Crystal & Symmetry & Functional & Energy relative to the composition-weighted average of Ca₂LaInSe₄ and Ca₂LaInS₄ in their P2/m forms [meV atom⁻¹] \\
\hline
Ca₂InLaSSe₃ & Pm, #6 & r2SCAN0 & 2.212 \\